First-principles data

wurtzite GaN in P63mc, Cd on Ga's site, charge -1 | r²SCAN (remark: such values missed their lab check) | N 1s BE(defective) − BE(pristine), initial state only, 3-atom mean for the lower-valued of 2 kinds of site at 2.2 Å from the defect centre: -0.99 eV | initial-state N 1s core-level shift (CLS, binding-energy scale) from pristine bulk for one atom in the shell 2.2 Å from the defect center, higher in value of the shell's 2 site classes: -0.93 eV
hexagonal boron nitride, Si_B–V_B center, expt. lattice, Q = 0 | r²SCAN (remark: such values missed their lab check) | initial-state ΔBE(N 1s) vs. defect-free crystal (single atom at r = 0.9 Å from defect center): 2.77 eV | initial-state ΔBE(N 1s) vs. defect-free crystal (single atom at r = 1.9 Å from defect center): 1.28 eV | initial-state ΔBE(N 1s) vs. defect-free crystal (single atom at r = 2.0 Å from defect center): 0.14 eV | initial-state ΔBE(N 1s) vs. defect-free crystal (single atom at r = 2.2 Å from defect center): 1.89 eV | initial-state ΔBE(N 1s) vs. defect-free crystal (single atom at r = 2.8 Å from defect center): -0.46 eV | initial-state ΔBE(N 1s) vs. defect-free crystal (single atom at r = 3.3 Å from defect center): -0.34 eV
wurtzite aluminum nitride in #186, Sc_Al–Si_Al center, q = -1 | r²SCAN (remark: such values missed their lab check) | initial-state ΔBE(N 1s) vs. defect-free crystal (single atom at r = 1.5 Å from defect center): -0.65 eV | initial-state N 1s core-level binding energy shift relative to the defect-free crystal for an atom 2.5 Å from the defect center (4th highest value among 4 inequivalent site types at that distance): -1.10 eV | initial-state N 1s core-level binding energy shift relative to pristine bulk for an atom 2.5 Å from the defect center (3rd highest value among 4 inequivalent site types at that distance): -0.75 eV | nitrogen 1s initial-state chemical shift in binding energy, referenced to the perfect lattice, for the atom with the 2nd highest value among 4 distinct kinds lying 2.5 Å from the centre of the defect: -0.32 eV | N 1s binding energy shift from the defect-free crystal in the initial-state approximation, for one atom 2.5 Å from the defect centre (highest value of 4 site types at this distance): -0.01 eV | initial-state ΔBE(N 1s) vs. defect-free crystal (single atom at r = 3.3 Å from defect center): -0.93 eV
orthorhombic Si2N2O (disilicon dinitride oxide) in #36, Ge_Si center, q = -2 | r²SCAN (remark: such values missed their lab check; metastable, as the same atoms form a lower defect) | initial-state ΔBE(N 1s) vs. defect-free crystal (single atom at r = 3.0 Å from defect center): -1.11 eV | mean initial-state Si 2p binding energy shift of 2 atoms at 3.1 Å from the defect centre, relative to the pristine crystal: -1.51 eV | initial-state ΔBE(Si 2p) vs. defect-free crystal (single atom at r = 3.4 Å from defect center): -2.31 eV | initial-state N 1s core-level binding-energy shift relative to the perfect crystal (single atom 3.5 Å from the defect center, lower value of the 2 inequivalent sites at that distance): -1.52 eV | initial-state N 1s core-level shift (CLS, binding-energy scale) from pristine bulk for one atom in the shell 3.5 Å from the defect center, higher in value of the shell's 2 site classes: -0.87 eV | initial-state ΔBE(Si 2p) vs. defect-free crystal (single atom at r = 3.7 Å from defect center): -2.40 eV